First-principles data

Formula & Case & Theory & Remark & Result \\
\hline
Cl/Ge(001)-(2×1), Cl-covered everywhere but the reaction site & reaction SbH3(g) → SbH2* + H* (dissociative adsorption) at the two atoms of one dimer (bare Ge and bare Ge), in-plane supercell area 2.56 nm² & r2SCAN+rVV10 & - & zero-point energy correction to the activation energy from the adsorbed state -0.08 eV; ZPE correction to the transition state energy, referenced to the separated reactants -0.01 eV; ZPE correction to the adsorption energy of the unreacted adsorbed state 0.08 eV; zero-point vibrational contribution to the energy of reaction, with the separated reactants as the zero of energy and the product as the final state 0.08 eV \\
α-cristobalite SiO2(101) with a single-silanol density of 4.9 nm⁻² & reaction Zn-O-H* + TiCl4 → Zn-O-TiCl3* + HCl (next cycle's ligand exchange; following O-H* + ZnMe2 → O-ZnMe* + CH4 and then O-ZnMe* + H2O → O-Zn(OH)* + CH4; the grafted Zn is bonded to one O and one OH of the surface), A_cell = 1.63 nm² & r2SCAN+rVV10 & other bonds change too & zero-point correction to the activation barrier (from the start of the path) -0.05 eV; ZPE correction to the TS energy (relative to separated reactants) -0.04 eV; change in zero-point energy from isolated reactants to isolated products -0.12 eV \\
(0001)-oriented α-Al2O3 with a hydroxylated surface, 15.3 bridge-bonded OH per nm² & reaction CoCp(CO)2 → Co(C5H5)(CO)* + CO (neutral ligand's displacement), in-plane supercell area 1.37 nm² & r2SCAN+rVV10 & a structure isn't fully relaxed; its electronic state is in doubt & zero-point energy correction to the activation energy from the adsorbed state -0.12 eV; ZPE correction to the transition state energy, referenced to the separated reactants -0.09 eV \\
β-Si3N4(0001) (NH2: 6.0/nm², NH: 6.0/nm²) & reaction Si-N-H* + Si2Cl6 → Si-N-Si(SiCl3)Cl2* + HCl (next cycle's ligand exchange; following N-H* + SiCl4 → N-SiCl3* + HCl and then N-SiCl3* + NH3 → N-SiCl2(NH2)* + HCl and then N-SiCl2(NH2)* + NH3 → N-SiCl(NH2)2* + HCl and then N-SiCl(NH2)2* + NH3 → N-Si(NH2)3* + HCl; the grafted Si is bonded to one NH of the surface; SiCl3 = trichlorosilyl), A_cell = 1.50 nm² & r2SCAN+rVV10 & - & zero-point energy correction to the activation barrier from the adsorbed state -0.17 eV; ZPE correction to the TS energy (relative to separated reactants) -0.12 eV; ZPE correction to the pre-reaction adsorption energy 0.05 eV; change in zero-point energy from isolated reactants to isolated products -0.13 eV \\